DFT results

When Mg2SnCdSe4 (C2/m) (+0.75% (010) biaxial strain) is calculated with GW (G0W0@PBEsol), the calculated band gap is 0.71 eV.